Simulation summary

We ran PET-OMat-S+D3(BJ) (machine-learned potential) on ordered Mg<sub>0.5</sub>Zn<sub>0.5</sub>Te [P3m1, trigonal] and found that its enthalpy of formation is -0.58 eV atom⁻¹. When ordered MoSe<sub>1.25</sub>Te<sub>0.75</sub> [P3m1, trigonal] is calculated with PBE+D3(BJ), the enthalpy of formation is -0.50 eV atom⁻¹. When Hg<sub>3</sub>PAs [P-6m2, hexagonal] is calculated with PBE+D3, the enthalpy of formation is 0.28 eV atom⁻¹. We ran vdW-DF2 on ordered W<sub>0.5</sub>Mo<sub>0.5</sub>O<sub>2</sub> [P-6m2, hexagonal] (remark: doubtful: it includes the strain energy of another functional's geometry) and found that its enthalpy of formation is -2.11 eV atom⁻¹. We ran PBE+U on TiCr<sub>2</sub>KF<sub>11</sub> [C2/m, monoclinic] and found that its enthalpy of formation is -3.17 eV atom⁻¹. We ran rev-vdW-DF2 on Ag6SnSb [Pmm2] and found that its enthalpy of formation is 0.03 eV atom⁻¹. We ran PBE on Ti<sub>2</sub>SnPb<sub>3</sub>O<sub>9</sub> [P4mm, tetragonal] and found that its enthalpy of formation is -2.01 eV atom⁻¹. We ran PBE+D3(BJ) on MoSTe [R3m, rhombohedral] and found that its enthalpy of formation is -0.59 eV atom⁻¹.